Q: What does DD-RSH-CAM give for the W_Ti defect in anatase TiO2 (I41/amd, No. 141)?
A: The zero phonon line (hole capture at charge +1) is 4.07 eV, the relaxation energy (hole capture at charge +1) is 1.02 eV, the mean phonon energy (hole capture at charge +1) is 93 meV, the lower bound on the Huang Rhys factor (hole capture at charge +1) is 10.9, the classical barrier to nonradiative capture (hole capture at charge +1) is 2.27 eV and the emission peak if radiative (hole capture at charge +1) is 3.05 eV.

Q: What does r2SCAN with HSE06 band edges give for the B_i defect in zinc-blende AlP (F-43m, No. 216) (remark: a lower state may be missing)?
A: The zero phonon line (electron capture at charge +2) is 1.60 eV, the relaxation energy (electron capture at charge +2) is 0.68 eV and the emission width at 300 K (electron capture at charge +2) is 0.46 eV.

Q: What does HSE06 give for the Cr_i defect in wurtzite CdS (P63mc, No. 186) (remark: a lower state may be missing; this method missed its lab check on levels)?
A: The zero phonon line (hole capture at charge +1) is 1.23 eV, the relaxation energy (hole capture at charge +1) is 0.83 eV, the mean phonon energy (hole capture at charge +1) is 22 meV, the lower bound on the Huang Rhys factor (hole capture at charge +1) is 38.3 and the classical barrier to nonradiative capture (hole capture at charge +1) is 0.05 eV.

Q: What does DD-RSH-CAM give for the Au_i defect in AlAs (remark: a lower state may be missing; a charge may not be stable; this method missed its lab check on levels)?
A: The zero phonon line (hole capture at charge 0) is 1.72 eV, the relaxation energy (hole capture at charge 0) is 0.32 eV, the mean phonon energy (hole capture at charge 0) is 29 meV, the classical barrier to nonradiative capture (hole capture at charge 0) is 1.51 eV, the emission peak if radiative (hole capture at charge 0) is 1.40 eV and the emission width at 300 K (hole capture at charge 0) is 0.32 eV.

Q: What does r2SCAN+rVV10 with HSE06 band edges give for the H_i defect in h-BN (P63/mmc, No. 194)?
A: The zero phonon line (electron capture at charge 0) is 2.92 eV, the relaxation energy (electron capture at charge 0) is 1.00 eV, the mean phonon energy (electron capture at charge 0) is 141 meV, the lower bound on the Huang Rhys factor (electron capture at charge 0) is 7.1, the classical barrier to nonradiative capture (electron capture at charge 0) is 0.93 eV and the emission width at 300 K (electron capture at charge 0) is 0.89 eV.

Q: What does r2SCAN with HSE06 band edges give for interstitial B in wurtzite AlN (P63mc) (remark: a lower state may be missing)?
A: The zero phonon line (electron capture at charge +2) is 2.97 eV, the relaxation energy (electron capture at charge +2) is 1.34 eV and the emission width at 300 K (electron capture at charge +2) is 0.78 eV.

Q: What does HSE06 give for the In_Si defect in Si2CN4 (Aea2, No. 41) (remark: not checked against measurements)?
A: The zero phonon line (electron capture at charge 0) is 5.14 eV, the relaxation energy (electron capture at charge 0) is 0.97 eV, the mean phonon energy (electron capture at charge 0) is 101 meV, the lower bound on the Huang Rhys factor (electron capture at charge 0) is 9.6, the classical barrier to nonradiative capture (electron capture at charge 0) is 4.51 eV and the emission peak if radiative (electron capture at charge 0) is 4.17 eV.

Q: What does r2SCAN with HSE06 band edges give for the Ru_Ti defect in cubic SrTiO3 (remark: a charge may not be stable)?
A: The zero phonon line (hole capture at charge 0) is 2.21 eV, the relaxation energy (hole capture at charge 0) is 0.80 eV, the mean phonon energy (hole capture at charge 0) is 86 meV, the lower bound on the Huang Rhys factor (hole capture at charge 0) is 9.3, the classical barrier to nonradiative capture (hole capture at charge 0) is 0.62 eV and the emission width at 300 K (hole capture at charge 0) is 0.64 eV.